[LAK on r²SCAN geometries] Zr-substituted SnO₂ (P42/mnm, 3.12% of the Sn sublattice, dopant concentration 8.6×10²⁰ cm⁻³), regularly spaced neutral dopants, constrained to the pristine r2SCAN cell, no SO coupling (remark: not checked against measurements): mean energy of the lowest Zr d level in the conduction band (above the valence band edge) = 4.65 eV, bottom of the lowest Zr d level in the conduction band (above the valence band edge) = 4.57 eV, top of the lowest Zr d level in the conduction band (above the valence band edge) = 4.86 eV, filling of the lowest Zr d level in the conduction band = 0.0 %, share on Zr of the lowest Zr d level in the conduction band = 60 %
[r2SCAN] LiTaO₃ [R3c], LiNbO₃-type, uniaxial compression along [10-10], other stress components relaxed: interatomic distance of the most elongated Li-O neighbor pair at 10% strain in compression = 2.031 Å, interatomic distance of the most elongated Li-O neighbor pair at 12% strain in compression = 2.039 Å, interatomic distance of the most elongated Li-O neighbor pair at 14% strain in compression = 2.055 Å, interatomic distance of the most elongated Li-O neighbor pair at 16% strain in compression = 2.082 Å
[r²SCAN-D4//PBE0-D3(BJ)] gaseous ZrMe (remark: a ground state's spin is unsure): energy of the quartet relative to the doublet = -14.8 kJ/mol
[r²SCAN+rVV10] (2×1)-reconstructed Si(100) carrying one H on every dimer atom, etch step (*Ge)(*Si)(*SiH)SiH + HCl(g) → (*Ge)(*Si)SiHCl + *SiH2 (HCl breaking the Si-Si dimer bond; Ge in place of one of the site's Si neighbours), 1.18 nm² slab cell: ZPE correction to the adsorption energy before reaction = 0.03 eV, ZPE correction to the reaction energy (separated reactants → product) = 0.07 eV
[B2GP-PLYP-D3(BJ)//ωB97X-D3(BJ)] the gas-phase dissociative electron attachment e⁻ + TaCl3I → TaCl2I⁻ + Cl (remark: not checked against measurements): thermodynamic threshold (T = 0 K) = 3.02 eV
[ωB97M-V//ωB97X-D3(BJ)] gas-phase dissociation As(OEt)2 → As(OEt) + OEt (remark: not checked against measurements; a structure keeps a stray imaginary mode): 0 K bond dissociation energy = 2.98 eV
[r²SCAN + T-matrix and Boltzmann transport] cubic BAs [F-43m], fluorine interstitial, [defect] = 1×10²⁰ cm⁻³, q = +1, ignoring scattering from mobile carriers (remark: this method missed its lab check on dopants that give free carriers; rough, as an atom is too loosely held to be harmonic; its structure depends on the supercell's size): LTC at 300 K with the defect modelled as massless and altering only the interatomic force constants = 171 W/mK
[LAK] rock-salt LuTe [Fm-3m], r2SCAN structure (remark: without dispersion, so weakly bound layers or chains may lie too far apart; the lattice has imaginary phonons at 295 K in one or more functionals): product of bulk resistivity and electron mean free path, ρ₀λ, for constant mean free path = 11.5 ×10⁻¹⁶ Ω m²
[rev-vdW-DF2] the reaction AlCpCl* → AlCl* + (Cp)* on Al/Ir-terminated IrAl(110) (remark: this method puts whole depositions too far uphill): ΔE_r (each adsorbed species calculated separately) = 0.22 eV
[LDA] Al₀.₇₅Sc₀.₂₅N (wurtzite), Y content 16.7% of cation sites, (0001) film, ε_xx = ε_yy = +2%, single SQS cell (Al₂₈Sc₁₂Y₈N₄₈) (remark: the same calculation in r2SCAN+rVV10 missed its lab check): square of the thickness-mode electromechanical coupling factor k_t = 35.6 %
[binary-encounter-Bethe (BEB) theory on Hartree-Fock orbitals with an ωB97M-V threshold] gaseous BMeI, name: iodo(methyl)boron (remark: not checked against measurements): total cross section for ionization by electron impact at 50 eV = 10.1 Å², total cross section for ionization by electron impact at 70 eV = 10.2 Å², total cross section for ionization by electron impact at 100 eV = 9.46 Å², total cross section for ionization by electron impact at 200 eV = 7.04 Å², total cross section for ionization by electron impact at 500 eV = 3.93 Å², total cross section for ionization by electron impact at 1000 eV = 2.34 Å²
[PBE0-D3(BJ)//ωB97X-D3(BJ)] dipolar dissociation (DD) channel e⁻ + IrS₂ → S⁻ + [IrS]⁺ + e⁻ (gas phase) (remark: not checked against measurements): thermodynamic threshold (T = 0 K) = 10.76 eV
[transition-state theory on rev-vdW-DF2//r²SCAN+rVV10] amorphous Si3N4 with 4.3 NH2 and 4.3 NH per nm², MoCl5 adsorbed on a full inhibitor layer of benzotriazole (bound by benzotriazole + NH2* → C6H4N3* + NH3; 3.4 per nm²), 1.16 nm² cell, gas at 10 Pa (remark: not checked against measurements; one patch of a glass that a learned potential made; the slab has a lower form; with estimated vibrations): log10(θ) at adsorption-desorption equilibrium for the intact molecule, 400 °C, reactions ignored = -8.7
[HSE06 on r²SCAN+rVV10 geometries] brookite TiO2 with 2 Zn for Ti and 2 O vacancies in 8 formula units, most stable of the configurations tested, unstressed, P21 space group (remark: not checked against measurements; the brookite cell's phonons weren't tested): calculated band gap E_g = 4.3 eV
[r2SCAN] non-crystalline In–Ga–Zn oxide with [In]:[Ga]:[Zn] = 1:1:2, O atom (bonded to 2 In and 2 Zn; 2.39 Å from the defect) at an O vacancy holding one H (charge -1; as H on metal; the missing O was bonded to 1 In and 2 Zn; nearest metals Zn at 1.6 Å, Zn at 1.9 Å, In at 2.0 Å, Zn at 3.0 Å and Zn at 3.1 Å) (remark: such values missed their lab check; a learned potential made the glass; it may ionize in a larger cell; metals trap two of the electrons, and in HSE06 such forms are almost never as stable as charge +1): ¹⁷O C_Q = -2.23 MHz, electric-field-gradient (EFG) asymmetry η = 0.86
[optB88-vdW//r²SCAN+rVV10] OH-terminated a-WO₃ (4.1 OH/nm²) as a model for tungsten native oxide, reaction O-H* + Ru(tmm)(CO)3 → O-Ru(CO)3(tmm·H)* (Ru(tmm)(CO)3 = tricarbonyl(trimethylenemethane)ruthenium), in-plane cell area 1.46 nm² (remark: not checked against measurements; one patch of a glass that a learned potential made): ΔE, separated reactants → adsorbed products = -1.20 eV
[r²SCAN+rVV10//rev-vdW-DF2] splitting of chemisorbed SiHCl into adsorbed SiH and a chlorine adatom on Si-terminated WSi₂(112) with the tetragonal structure (remark: not checked against measurements): ΔE_r (each adsorbed species calculated separately) = -0.38 eV
[r2SCAN] InGaZnO₄ with an amorphous structure, O atom (bonded to 1 In and 2 Zn at 1.89 to 2.05 Å), sample 1, generated by quenching, no defect introduced (remark: such values missed their lab check; a learned potential made the glass; the sign means little, as η is near 1): ¹⁷O C_Q = -5.34 MHz, electric-field-gradient (EFG) asymmetry η = 0.97
[optB88-vdW//rev-vdW-DF2] the reaction CH2OH* → CHOH* + H* on Mo(111) (remark: the same calculation in rev-vdW-DF2 missed its lab check): forward barrier E_a,fwd, referenced to the adsorbed reactant = 0.69 eV
[HSE06 on r²SCAN+rVV10 geometries] P42/nmc tetragonal ZrO₂, Gd on 6.25% of cation sites, compensating O vacancies on 1.56% of O sites, lattice-matched to the polar phase's (111) plane under 0% biaxial strain, own minimum-energy orientation, cation disorder from a single Zr₃₀Gd₂O₆₃ SQS (remark: not checked against measurements; 4f levels left out): highest occupied state relative to that of the polar Pca2_1 film (anion alignment) = -0.15 eV, CBO with respect to the polar Pca21 film, aligned at the anions = 0.46 eV
[RPBE ΔSCF on r²SCAN+rVV10 geometries] bare TiN (100) substrate, O atom (bonded to C; 5.3 Å above the adsorbate-free surface's top heavy atom) of intact adsorbed Mo(CO)6, coverage 0.86 × 10¹⁴ cm⁻² (remark: not checked against measurements; a charge-transfer final state, so the main line may lie higher): O 1s binding energy plus the adsorbate-free surface's work function, minus the 1s binding energy of O bonded to C in gaseous hexacarbonylmolybdenum = -3.43 eV
[r2SCAN] non-crystalline In–Ga–Zn oxide with [In]:[Ga]:[Zn] = 2:1:1, O atom (bonded to 3 In and 1 Ga at 1.83 to 2.33 Å), sample 4, generated by quenching, no defect introduced (remark: such values missed their lab check; a learned potential made the glass): ¹⁷O C_Q = -2.49 MHz, electric-field-gradient (EFG) asymmetry η = 0.65
[r²SCAN+rVV10] bare AlN(10-10), band of the symmetric C-H stretch of CH3 bonded to N (2 modes per cell) at the reacting site after the step SiMe3(NMe2) → SiMe3* + NMe2*, 0.9 nm² per periodic cell (remark: the product may have lower forms): ω_harm (lowest mode of the band) = 2889 cm⁻¹, highest harmonic frequency in the band = 2915 cm⁻¹, harmonic IR band position for out-of-plane polarization = 2912 cm⁻¹, harmonic frequency for in-plane polarization = 2893 cm⁻¹
[rev-vdW-DF2] reaction SiHN(CH3)2* → SiN(CH3)2* + H* on Si-terminated ZrSi2(021) (axes c < a < b) (remark: this method missed its lab check): forward barrier E_a,fwd, referenced to the adsorbed reactant = 0.26 eV
[LAK on r²SCAN geometries] non-crystalline In–Ga–Zn oxide with [In]:[Ga]:[Zn] = 1:1:4, O atom (bonded to 1 In, 1 Ga and 1 Zn; 3.44 Å from the defect) at an O vacancy holding one H (charge +1; as H on metal; the missing O was bonded to 1 Ga and 3 Zn; nearest metals Ga at 1.7 Å, Zn at 1.9 Å, Zn at 2.5 Å, Zn at 2.6 Å and Zn at 3.2 Å) (remark: such values missed their lab check; a learned potential made the glass; includes a lasting rearrangement of the glass; the sign means little, as η is near 1): ¹⁷O C_Q = 4.12 MHz
[r²SCAN+rVV10] a free-standing (001) film of 6 cation layers cut from tetragonal (P42/nmc) ZrO2, indexed on a 3.6 × 3.6 × 5.2 Å cell, at -1.5% biaxial strain, bare (remark: not checked against measurements): mean Bader charge of the cations in cation layer 1, counted inward from the surface and averaged over the two faces = 2.60 e, mean Bader charge of the cations in cation layer 2, counted inward from the surface and averaged over the two faces = 2.67 e, mean Bader charge of the cations in cation layer 3, counted inward from the surface and averaged over the two faces = 2.67 e
[r²SCAN-D4/SMD//B3LYP-D4 with no outer waters] the aqueous equilibrium [Ti(OH)4(H2O)2] + C5H9NO4 ⇌ [Ti(C5H7NO4)(OH)2(H2O)] + 3 H2O, ligand, in any protonation state: L-glutamate (remark: not checked against measurements, and ωB97M-V/SMD's mean absolute error on binding constants is 8.1 log units): base-10 logarithm of the equilibrium constant at 25 °C = 7.7
[PBE0-D3(BJ)//ωB97X-D3(BJ)] the gas-phase dissociative ionization e⁻ + Ru(CO)2(PMe3) → Ru(CO)(PMe3)⁺ + CO + 2 e⁻ (remark: not checked against measurements): thermodynamic threshold (T = 0 K) = 7.81 eV
[B2GP-PLYP-D3(BJ)//ωB97X-D3(BJ)] the gas-phase dissociative electron attachment e⁻ + Ta(NtBu)F2 → Ta(NtBu)F⁻ + F (remark: not checked against measurements): thermodynamic threshold (T = 0 K) = 5.33 eV
[transition-state theory on rev-vdW-DF2//r²SCAN+rVV10] Ru(0001) (clean surface), tricarbonyl(trimethylenemethane)ruthenium adsorbed on a full inhibitor layer of aniline (bound by aniline → C6H6N* + ½ H2; 1.9 per nm²), in-plane cell area 1.57 nm² (remark: not checked against measurements; with estimated vibrations): Arrhenius E_des for intact molecular desorption at 250 °C = 3.36 eV, base-10 logarithm of the rate constant for desorption of the intact molecule in s⁻¹ at 150 °C = -21.8, base-10 logarithm of the rate constant for desorption of the intact molecule in s⁻¹ at 250 °C = -14.1, base-10 logarithm of the rate constant for desorption of the intact molecule in s⁻¹ at 350 °C = -9.0
[transition-state theory on r²SCAN+rVV10] amorphous-phase GeO₂, reaction Ge-O + H2O → Ge-OH + H-O of one molecule with one Ge-O bond, single 1.75 Å bond picked for low TS energy, attacked Ge 4-fold coordinated by O, leaving O 2-fold coordinated by Ge, bond angle at that O 126° (remark: not checked against measurements; a learned potential made the glass; no tunnelling or back reaction): lg A at 900 °C (prefactor A in s⁻¹, incl. ZPVE contribution) = 13.2
[r²SCAN + spin-orbit coupling + Boltzmann transport with a constant mean free path] Mg₃Ru₂ [P4₁32], at the r2SCAN equilibrium geometry (remark: the same calculation in r2SCAN missed its lab check; the mean Hall coefficient's sign depends on the scattering that is assumed): normal Hall coefficient at 295 K (low field, negative for n-type conduction) = 2.64 ×10⁻¹⁰ m³/C